First-principles data

[PBE+D3(BJ)] WCrO6 (Pm, No. 6) (remark: doubtful): electron band mass = 1.49 m₀
[GGA-PBE] GaAlWO6 (P-42_1m, No. 113), +1% biaxial strain in the (001) plane, other dimensions held: computed band-gap energy = 1.39 eV
[r²SCAN] TlCrF5 (Pmn2_1, No. 31): max. atomic spin moment ms = 2.880 Bohr magnetons
[rev-vdW-DF2] InGa3N3Sb (P3m1, No. 156), -1% biaxial strain in the (0001) plane: mean density of states in a window of roughly ±0.2 eV centred on EF = 0.141 states/eV per atom, strain-induced change in total energy = 3.060 meV/atom, average in-plane stress (tensile positive) = -2.996 GPa
[vdW-DF-cx] Zr4Se5S3 (Cm, No. 8), on the lattice of Mo4Se5S3: computed band-gap energy = 0.00 eV
[GGA-PBEsol] LaYO3 (P3m1), +1% uniaxial strain along [11-20]: a-axis lattice constant = 3.768 angstrom, c-axis length = 5.905 angstrom, density = 6.255 g cm⁻³, mean distance to the closest neighbouring atom = 2.304 angstrom, shortest La–neighbor distance in the first coordination shell = 2.323 angstrom, distance from La to its farthest first-shell neighbor = 2.594 angstrom
[GGA-PBEsol] LiCoOSe (R3m, No. 160), at 3 GPa: electron band mass = 1.84 m₀
[GGA-PBE] Sc2ZrO5 (Cmc2_1, No. 36): computed band-gap energy = 4.32 eV
[RPBE] ZrVSiGe (Pm, No. 6): mean density of states in a window of roughly ±0.2 eV centred on EF = 0.737 states/eV per atom
[GGA-PBEsol] InAl3O6 (R3, No. 146), -0.75% biaxial strain in the (10-10) plane: volume = 9.4 Å^3/atom
[rev-vdW-DF2] Sn2AsI (Pmc2_1, No. 26), -2.4% uniaxial strain along [001]: a-axis lattice constant = 4.233 angstrom, b-axis length = 4.989 angstrom, c-axis length = 11.84 angstrom, density = 5.836 g cm⁻³, mean distance to the closest neighbouring atom = 2.824 angstrom, shortest As–neighbor distance in the first coordination shell = 2.651 angstrom
[PET-MAD-S 1.6 (machine-learned potential)] WS3 (Pm-3m): volume = 25.3 Å^3/atom
[GGA-PBEsol] WTiAl10 (P312, No. 149), -1% uniaxial strain along [0001]: average transverse strain = 0.238 %
[vdW-DF2] Mo2S3Te (P3m1), -4.5% biaxial strain in the (0001) plane: electron band mass = 0.52 m₀
[HSE06@PBE] Sn3GeSi2N8 (Imm2), +1.12% shear strain between [001] and [010]: computed band-gap energy = 2.04 eV
[DFT-LDA] Ti2WMoSi4 (Pm, No. 6), +1% biaxial strain in the (001) plane: mean density of states in a window of roughly ±0.2 eV centred on EF = 0.491 states/eV per atom, strain-induced change in total energy = 2.876 meV/atom, average in-plane stress (tensile positive) = 3.369 GPa